DFT results

At the PET-OMat-S (machine-learned potential) level, aluminium antimonide (AlSb) (space group Cmcm) (-3% strain applied along the [010] axis) shows a lowest Γ-point phonon frequency excluding acoustic modes (imaginary reported as negative) of 47.41 1/cm.

According to PW91, VF2 (space group P42/mnm) (+1% biaxial strain in the (001) plane) has a calculated band gap of 0.73 eV.